Within HSE06, Ir₅Ni₃ intermetallic [I4̄m2] is found to have a density of states within about 0.2 eV of the Fermi energy of 0.984 states/eV per atom. Co₂Ag₂Ru intermetallic [I4mm] was studied in PBEsol, where its density of states within about 0.2 eV of the Fermi energy equals 1.176 states/eV per atom, its spin polarization near the Fermi level equals -40.61 % and its largest atomic spin magnetic moment equals 1.696 μB. Within r2SCAN, InAl₂NSb₂ [Cm] is found to have a density of states within about 0.2 eV of the Fermi energy of 0.241 states/eV per atom. MgNSe₃ [R3̄] was studied in HSE06+D3(BJ), where its density of states within about 0.2 eV of the Fermi energy equals 0.107 states/eV per atom. Within WC, the lithium iridium oxide Li₅IrO₄ [C2/m] is found to have a density of states within about 0.2 eV of the Fermi energy of 0.435 states/eV per atom, a spin polarization near the Fermi level of -98.66 % and a largest atomic spin magnetic moment of 1.243 μB. the molybdenum sulfide MoS₂ [P6₃mc] was studied in r2SCAN+D3(BJ), where its density of states within about 0.2 eV of the Fermi energy equals 0.389 states/eV per atom. Within PBEsol, Ca₂LaPt₂PdGa₃ [Amm2] (under 6 GPa) is found to have a density of states within about 0.2 eV of the Fermi energy of 0.535 states/eV per atom. Within PBEsol, Nb₂NiBi intermetallic [P2₁/m] ((010) plane strained biaxially by +0.5%) is found to have a density of states within about 0.2 eV of the Fermi energy of 0.835 states/eV per atom, an elastic strain energy of 0.294 meV per atom and an average in-plane stress (tensile positive) of 0.454 GPa. Within vdW-DF3-opt1, Sc₅Ag₄In intermetallic [P4/mmm] is found to have a density of states within about 0.2 eV of the Fermi energy of 0.831 states/eV per atom. Within BLYP, TiTaNiCu₂ intermetallic [P4/nmm] ((110) plane strained biaxially by -3.6%) is found to have a density of states within about 0.2 eV of the Fermi energy of 0.622 states/eV per atom, an elastic strain energy of 37.68 meV per atom and an average in-plane stress (tensile positive) of -12.74 GPa. Within PBEsol, SrMgSi4 [P6/mmm] is found to have a density of states within about 0.2 eV of the Fermi energy of 0.462 states/eV per atom, a Hill-averaged shear modulus GH of 13.47 GPa, an E_Hill of 37.47 GPa and a ν_VRH of 0.391. La₆Al₂NO [Fm3̄m] ((110) plane strained biaxially by -3%) was studied in M11-L (remark: doubtful), where its density of states within about 0.2 eV of the Fermi energy equals 0.475 states/eV per atom. CaCu2Si2 [I4/mmm] (at 16 GPa) was studied in PBEsol+SOC, where its density of states within about 0.2 eV of the Fermi energy equals 0.284 states/eV per atom. Within r2SCAN+rVV10, the silver oxide Ag₂O [R3̄m] ((0001) plane strained biaxially by +2.4%) is found to have a density of states within about 0.2 eV of the Fermi energy of 0.618 states/eV per atom. MgRuCuZn intermetallic [Pmmm] was studied in AM05, where its density of states within about 0.2 eV of the Fermi energy equals 0.435 states/eV per atom and its average Fermi velocity equals 4.258 10⁵ m/s. the gadolinium carbide Gd₂C [R3̄m] was studied in HSE06, where its density of states within about 0.2 eV of the Fermi energy equals 0.383 states/eV per atom, its spin polarization near the Fermi level equals 24.82 %, its Hill-averaged shear modulus GH equals 27.41 GPa, its E_Hill equals 69.66 GPa, its C11 equals 140.9 GPa and its C12 equals 38.17 GPa. Within vdW-DF2, Sc₂GeN [P6₃/mmc] is found to have a density of states within about 0.2 eV of the Fermi energy of 0.312 states/eV per atom. the zirconium niobium tungsten nitride ZrNb₃WN₅ [Imm2] was studied in PBEsol, where its density of states within about 0.2 eV of the Fermi energy equals 0.319 states/eV per atom. Ti₄RuCo₄Ni intermetallic [P4/mmm] ((001) biaxial strain, ε∥ = +1.5%, ε⊥ = 0) was studied in r2SCAN, where its density of states within about 0.2 eV of the Fermi energy equals 0.895 states/eV per atom, its elastic strain energy equals 7.472 meV per atom and its average in-plane stress (tensile positive) equals 6.903 GPa. CoNi₂Zn intermetallic [P4mm] was studied in HSE06, where its density of states within about 0.2 eV of the Fermi energy equals 0.281 states/eV per atom, its spin polarization near the Fermi level equals -17.45 % and its largest atomic spin magnetic moment equals 2.228 μB. Within r2SCAN+D3(BJ)-ATM, SrPtCuGa2 [P4/nmm] (+1% biaxial strain in the (001) plane) (remark: doubtful) is found to have a density of states within about 0.2 eV of the Fermi energy of 0.456 states/eV per atom. Ni₂AgSn intermetallic [Ama2] (under 6 GPa) was studied in r2SCAN+rVV10, where its density of states within about 0.2 eV of the Fermi energy equals 0.584 states/eV per atom. Within rev-vdW-DF2, Re₃S₄Se₂ [P3m1] is found to have a density of states within about 0.2 eV of the Fermi energy of 0.982 states/eV per atom. Within PBEsol, LuTaN2 [P63/mmc] is found to have a density of states within about 0.2 eV of the Fermi energy of 0.024 states/eV per atom, a Hill-averaged shear modulus GH of 194.0 GPa, an E_Hill of 472.2 GPa, a C11 of 526.5 GPa, a C12 of 153.6 GPa and a C13 of 148.9 GPa.